Calculated properties

| formula | space group | case | functional | remark | result |
|---|---|---|---|---|---|
| nickel germanide (Ni3Ge4) | C2/m, #12 | (001) surface, 9.3 Å film | DFT (LDA) | - | electronic density of states near the Fermi level (within about 0.2 eV) 0.546 states/eV per atom |
| calcium iridium oxide (Ca2IrO4) | Cmmm, #65 | neutral Ca self-interstitial (Ca_i), 28-atom cell | DFT-r2SCAN | - | largest atomic shift in the host crystal 0.145 angstrom |
| titanium zirconium tantalum selenide (TiZr2TaSe8) | C2/m, #12 | neutral Se-site vacancy (VSe) (site 3 of 4), 24-atom cell | r²SCAN+D3(BJ) | - | mean outward NN displacement Δr around the defect 0.383 angstrom; largest atomic shift in the host crystal 0.507 angstrom |
| Li2MoOF5 | Cm, #8 | neutral interstitial Cu atom (Cu_i), 27-atom cell | DFT-r2SCAN | - | largest atomic shift in the host crystal 2.083 angstrom |
| Cs2CuAuCl2Br4 | I4/mmm, #139 | (100) surface, 11.2 Å film | PET-MAD-S 1.6+D3(BJ) (machine-learned potential) | - | E_surf 0.26 J/m^2 |
| titanium telluride (TiTe3) | P2_1/m, #11 | - | SevenNet-l3i5 (machine-learned potential) | doubtful: it includes the strain energy of another functional's geometry | heat of formation -0.51 eV per atom |
| Ca-Zr-Ir compound CaZrIr2 | P4/mmm, #123 | (110) surface, 6.8 Å film | DFT-r2SCAN | - | E_surf 1.67 J/m^2 |
| TiMo6Al | C2/m | neutral Mo vacancy (next to 1 Al, 10 Mo and 3 Ti), 24-atom cell | AM05 | - | electronic density of states near the Fermi level (within about 0.4 eV) 0.861 states/eV per atom |
| Ge6SSe4Te | P3m1, #156 | - | PBE0 | - | computed width of the largest electronic gap close to EF 1.084 eV; computed gap between the highest occupied and lowest unoccupied levels 1.084 eV |
| SnGe3RuP4 | P1, #1 | - | DFT-HSE06 | - | average volume per atom 18.9 Å3/atom |
| calcium lead titanium oxide (CaPbTi2O6) | P4mm, #99 | neutral Pb-on-Ca antisite (PbCa), 40-atom cell | DFT-HSE06 | - | computed width of the largest electronic gap close to EF 3.273 eV; computed gap between the highest occupied and lowest unoccupied levels 3.273 eV |
| Au-Ag-Sn compound Au4AgSn | C2/m, #12 | (010) surface, 13.2 Å film | r²SCAN+SOC | doubtful: it includes the strain energy of another functional's geometry | E_surf 1.02 J/m^2 |
| CsCl-type CoGa | - | substitutional Hg on the Ga site (HgGa), 1 in 16 | AM05 | - | electronic density of states near the Fermi level (within about 0.4 eV) 0.615 states/eV per atom |
| NbWS3Se | P2_1/m, #11 | - | rVV10 | - | min. optical phonon freq. at Γ (imag. as negative) 20.41 cm⁻¹ |
| Au-In-Sn-Bi compound Au4In4Sn3Bi | Pm, #6 | - | DFT-r2SCAN | - | heat of formation -0.14 eV per atom |
| BaMn2Sn2 | I4/mmm | neutral He interstitial, 25-atom cell | DFT-r2SCAN | - | electronic density of states near the Fermi level (within about 0.4 eV) 0.276 states/eV per atom; cell spin magnetic moment 0.000 Bohr magnetons; highest spin moment of any atom 4.252 Bohr magnetons |
| Ba2LuIrO6 | Fm-3m | neutral O vacancy, 30-atom cell | DFT-PBEsol | - | electronic density of states near the Fermi level (within about 0.4 eV) 0.445 states/eV per atom; spin polarisation near the Fermi level -35.78 %; cell spin magnetic moment 5.939 Bohr magnetons; highest spin moment of any atom 0.963 Bohr magnetons |
| Ag4CdGe2S7 | Cc, #9 | substitutional Pb on the Ge site (PbGe) (site 2 of 2), 1 in 4 | DFT-r2SCAN | - | substitution energy E_sub 0.91 eV |
| Hf2Zn2Ga | Cmmm | (100) surface, 10.5 Å film | DFT-PBEsol | - | E_surf 1.99 J/m^2 |
| B20 NiSi | P2_13, #198 | substitutional Rh on the Si site (RhSi), 1 in 16 | optB88-vdW | doubtful: it includes the strain energy of another functional's geometry | substitution energy E_sub -2.11 eV |
| strontium tungsten oxide (SrWO4) | - | (010) thin film, about 12 Å thick (on the ordered crystal's own axes), with Se for the outermost O | HISS | - | ionization potential 6.52 eV |
| Hf-Sn compound Hf8Sn | I4/mmm, #139 | (110) surface, 13.4 Å film | PET-OMat-S (machine-learned potential) | - | E_surf 1.75 J/m^2 |
| Rb2TiBr4I2 | C2/m | (110) surface, 12.4 Å film | SCAN+rVV10 | - | ionization potential 6.14 eV |
| TlCO2H | - | (001) film, about 9 Å thick, with S for the outermost O | DFT-PBEsol | - | ionization potential 5.89 eV |